First-principles data

H-decorated V_O near the interface between HfO2 and GaN(0001), a-HfO2/GaN(0001) Ga-face, interface 1, 0.8 Å into the a-HfO2 | r2SCAN meta-GGA (remark: one site in one model; includes a wider rearrangement of the stack; a lower structure may be missing; not checked against measurements) | passivation reaction energy (negative if exothermic) exchanging atoms with H2 molecules (Fermi level at mid-gap of GaN): -1.08 eV
H-decorated V_N near the interface between Si3N4 and the polar GaN surfaces, 3.9 Å deep in GaN, interface 1, Ga-face (0001) GaN/Si3N4 | HISS (remark: one site in one model; the passivant doesn't stay bonded at the defect; not checked against measurements) | passivation reaction energy (negative if exothermic) exchanging atoms with H2 molecules (Fermi level at mid-gap of GaN): 0.00 eV
Si vacancy with 4 added H atoms near the Si2N2O/Si(001) interface, distance from interface 1 into the Si: 3.5 Å | HISS (remark: one site in one model; a broken-symmetry spin state; not checked against measurements) | passivation reaction energy (negative if exothermic) exchanging atoms with H2 molecules (Fermi level at mid-gap of Si): -4.26 eV